First-principles data

Compound; Symmetry; Functional; g(E_F) [per eV per atom]
AgZn7Al4; P-3m1; r²SCAN; 0.26
BiScS2; R-3m; r²SCAN; 0.14
SrAuZnSn2; I-4m2; r²SCAN; 0.24
Sr2AgZn; P4/mmm; r²SCAN; 0.81
SrLa2Co3O9; P-1; r²SCAN+U; 0.074
ordered PtGe0.75Si0.25; Pm; r²SCAN; 0.23
Sc3ZrSn2; Cmmm; r²SCAN; 0.57
Zr2PdAl6; P-3m1; r²SCAN; 0.23
Sr3Ir2Sb4; C2/m; r²SCAN+rVV10; 0.38
YSc2Pd2; P4/mbm; r²SCAN; 0.86
CrPd9Ga2; P4/mmm; r²SCAN; 0.79
MgZrAgIn; Pmmm; r²SCAN; 0.55
Fe14GaGe; Cmmm; r²SCAN; 0.53
Sr4Al3Si; Pmm2; r²SCAN; 0.68
ScCu5; P6/mmm; r²SCAN; 0.51
Zr12TiZn3; P4/mmm; r²SCAN; 0.93